Calculated properties

HSE06 gives cation-anion co-doped m-ZrO₂ (P21/c), Ga on 12.5% of cation sites, F on 6.25% of anion sites (fully relaxed, single Zr₂₈Ga₄O₆₀F₄ SQS) (remark: not checked against measurements) an average ion-clamped dielectric constant ε_∞ of 4.32.

r2SCAN+rVV10 gives polar orthorhombic (Pca21) ZrO₂ with Te on 6.25% of the cation sites (fully relaxed, single Zr₃₀Te₂O₆₄ SQS) (remark: not checked against measurements) an average ion-clamped dielectric constant ε_∞ of 5.18.

r²SCAN predicts that Sc-doped, O-deficient tetragonal Hf₀.₅Zr₀.₅O₂ (P42/nmc) with Sc on 12.5% of cation sites and compensating vacancies on 3.12% of O sites (lattice-matched to the polar phase's (001) plane under -2% biaxial strain, own minimum-energy orientation, cation disorder from a single Hf₁₄Zr₁₄Sc₄O₆₂ SQS) (remark: not checked against measurements; the tetragonal cell is distorted, and is tetragonal only on average) has an average ion-clamped dielectric constant ε_∞ of 4.81.

r2SCAN+rVV10 predicts that tetragonal (P42/nmc) Hf0.5Zr0.5O2 with Y on 6.25% of the cation sites and compensating vacancies on 1.56% of the O sites (clamped to the polar phase's (111) plane at +2% biaxial strain, in its own lowest orientation, one quasi-random Hf15Zr15Y2O63 cell) (remark: not checked against measurements; the tetragonal cell is distorted, and is tetragonal only on average) has an average ion-clamped dielectric constant ε_∞ of 4.82.

HSE06 predicts that tetragonal (P42/nmc) ZrO2 with Ni on 6.25% of the cation sites and compensating vacancies on 3.12% of the O sites (stress-free, one quasi-random Zr30Ni2O62 cell) (remark: not checked against measurements; the tetragonal cell is distorted, and is tetragonal only on average) has an average ion-clamped dielectric constant ε_∞ of 4.65.

r2SCAN+rVV10 gives Al-doped, O-deficient tetragonal HfO₂ (P42/nmc) with Al on 12.5% of cation sites and compensating vacancies on 3.12% of O sites (lattice-matched to the polar phase's (001) plane under +2% biaxial strain, own minimum-energy orientation, cation disorder from a single Hf₂₈Al₄O₆₂ SQS) (remark: not checked against measurements; the tetragonal cell is distorted, and is tetragonal only on average) an average ion-clamped dielectric constant ε_∞ of 4.43.

r²SCAN gives Cr-doped, O-deficient tetragonal ZrO₂ (P42/nmc) with Cr on 12.5% of cation sites and compensating vacancies on 3.12% of O sites (fully relaxed, single Zr₂₈Cr₄O₆₂ SQS) (remark: not checked against measurements; the tetragonal cell is distorted, and is tetragonal only on average) an average ion-clamped dielectric constant ε_∞ of 5.15.

r²SCAN gives Al-doped, O-deficient tetragonal HfO₂ (P42/nmc) with Al on 12.5% of cation sites and compensating vacancies on 3.12% of O sites (fully relaxed, single Hf₂₈Al₄O₆₂ SQS) (remark: not checked against measurements; the tetragonal cell is distorted, and is tetragonal only on average) an average ion-clamped dielectric constant ε_∞ of 4.44.

r2SCAN+rVV10 predicts that t-ZrO₂ (space group P42/nmc) with 3.12% Si on cation sites and 3.12% uncompensated V_O per O site (fully relaxed, single Zr₃₁SiO₆₂ SQS) (remark: not checked against measurements) has an average ion-clamped dielectric constant ε_∞ of 5.46.

HSE06 predicts that polar orthorhombic (Pca21) ZrO2 with La on 3.12% of the cation sites, Y on 3.12% of the cation sites and compensating vacancies on 1.56% of the O sites (stress-free, one quasi-random Zr30LaYO63 cell) (remark: not checked against measurements) has an average ion-clamped dielectric constant ε_∞ of 4.63.

PBEsol predicts that tetragonal (P42/nmc) ZrO2 with uncompensated vacancies on 3.12% of the O sites (clamped to the polar phase's (111) plane at -2% biaxial strain, in its own lowest orientation, Zr32O62 cell) (remark: not checked against measurements) has an average ion-clamped dielectric constant ε_∞ of 6.13.

HSE06 gives tetragonal (P42/nmc) ZrO₂:Gd,F with Gd at a cation-site fraction of 12.5% and F at an anion-site fraction of 6.25% (fully relaxed, single Zr₂₈Gd₄O₆₀F₄ SQS) (remark: not checked against measurements; the tetragonal cell is distorted, and is tetragonal only on average) an average ion-clamped dielectric constant ε_∞ of 4.51.

LDA predicts that tetragonal (P42/nmc) HfO2 with Y on 3.12% of the cation sites and Nb on 3.12% of the cation sites (stress-free, one quasi-random Hf30YNbO64 cell) (remark: not checked against measurements) has an average ion-clamped dielectric constant ε_∞ of 5.25.

r2SCAN+rVV10 gives ZrO₂:Mg (Pca2₁, 6.25% cation-site substitution, 3.12% of O sites vacant for charge balance) ((001) growth plane, 0% biaxial strain, disorder represented by a single quasi-random Zr₃₀Mg₂O₆₂ supercell) (remark: not checked against measurements; the polar phase is strongly distorted) an average ion-clamped dielectric constant ε_∞ of 4.90.

HSE06 gives magnesium and molybdenum co-doped ZrO₂, monoclinic P21/c polymorph, 3.12% and 3.12% of cation sites respectively (fully relaxed, single Zr₃₀MgMoO₆₄ SQS) (remark: not checked against measurements) an average ion-clamped dielectric constant ε_∞ of 4.55.

PBEsol predicts that monoclinic (P21/c) ZrO2 with Si on 3.12% of the cation sites (stress-free, one quasi-random Zr31SiO64 cell) (remark: not checked against measurements) has an average ion-clamped dielectric constant ε_∞ of 5.25.

r2SCAN+rVV10 predicts that polar orthorhombic (Pca21) ZrO2 with Fe on 12.5% of the cation sites and compensating vacancies on 3.12% of the O sites (stress-free, one quasi-random Zr28Fe4O62 cell) (remark: not checked against measurements) has an average ion-clamped dielectric constant ε_∞ of 5.17.

r2SCAN+rVV10 gives La-doped, O-deficient tetragonal Hf₀.₅Zr₀.₅O₂ (P42/nmc) with La on 12.5% of cation sites and compensating vacancies on 3.12% of O sites (lattice-matched to the polar phase's (001) plane under +2% biaxial strain, own minimum-energy orientation, cation disorder from a single Hf₁₄Zr₁₄La₄O₆₂ SQS) (remark: not checked against measurements; the tetragonal cell is distorted, and is tetragonal only on average) an average ion-clamped dielectric constant ε_∞ of 4.79.

LDA gives monoclinic (P21/c) Hf0.5Zr0.5O2 with La on 3.12% of the cation sites and F on 1.56% of the anion sites (stress-free, one quasi-random Zr16Hf15LaO63F cell) (remark: not checked against measurements) an average ion-clamped dielectric constant ε_∞ of 5.11.

PBEsol predicts that polar orthorhombic (Pca21) HfO₂ with Te on 3.12% of the cation sites (fully relaxed, single Hf₃₁TeO₆₄ SQS) (remark: not checked against measurements) has an average ion-clamped dielectric constant ε_∞ of 5.23.

HSE06 predicts that Hf₀.₅Zr₀.₅O₂:Yb (Pca2₁, 18.8% cation-site substitution, 4.69% of O sites vacant for charge balance) (fully relaxed, single Hf₁₃Zr₁₃Yb₆O₆₁ SQS) (remark: not checked against measurements; the polar phase is strongly distorted) has an average ion-clamped dielectric constant ε_∞ of 4.35.

PBEsol gives tetragonal (P42/nmc) HfO2 with In on 12.5% of the cation sites and Ta on 12.5% of the cation sites (stress-free, one quasi-random Hf24In4Ta4O64 cell) (remark: not checked against measurements; the tetragonal cell is distorted, and is tetragonal only on average) an average ion-clamped dielectric constant ε_∞ of 5.21.

LDA gives Y-doped t-HfO₂ (P42/nmc, 6.25% cation substitution, 1.56% of O sites vacant for charge compensation, dopants filling successive cation planes normal to the polar-phase c axis) (fully relaxed Hf₃₀Y₂O₆₃ supercell) (remark: not checked against measurements; the cell is held, and may deform if free) an average ion-clamped dielectric constant ε_∞ of 5.16.

PBEsol predicts that monoclinic (P21/c) Hf0.5Zr0.5O2 with La on 12.5% of the cation sites and Ta on 12.5% of the cation sites (stress-free, one quasi-random Hf12Zr12La4Ta4O64 cell) (remark: not checked against measurements) has an average ion-clamped dielectric constant ε_∞ of 5.24.